{"formula": "wurtzite AlN", "sg": "P63mc", "case": "Ca on Al's site next to Zn on Al's site, charge -1, spin 1/2, about Cs symmetry, nucleus: Al with 4 N at 1.88 to 1.90 Å, 3.21 Å from the atom with the most spin", "xc": "r2SCAN on HSE06 geometries", "quadrupole coupling eQVzz/h of ²⁷Al [MHz]": 2.09, "net spin on the atom (in its Voronoi cell) [electrons]": -0.001}